Ni2Si (Pnma), dissolved Mn, rich limits set by the pure elements or spontaneous vacancies, ignoring other compounds by PBEsol on r²SCAN geometries (remark: the same calculation in r2SCAN missed its lab check) → activation energy for Ni-vacancy-mediated diffusion at equilibrium under Ni-rich conditions, referenced to the most stable site 3.35 eV, equilibrium activation energy Q for diffusion via Ni vacancies in the Si-rich limit, measured from its lowest-energy site 1.56 eV